Q: What does HSE03 give for Re4CoNiSn6 (space group Immm, #71) (remark: doubtful: the cell and its end members may not have kept one structure)?
A: The mixing enthalpy with respect to Cmmm Re2CoSn3 and Cmmm Re2NiSn3 is -15.46 meV/atom.